Computed values

| Compound | Symmetry | Functional | B0 [GPa] |
|---|---|---|---|
| Ba₂MgZrSe₅ (barium magnesium zirconium selenide) | Cmc2₁ | r2SCAN+rVV10 | 42 |
| Ti₄RuS₈ (titanium ruthenium sulfide) | C2/m | r2SCAN meta-GGA | 85 |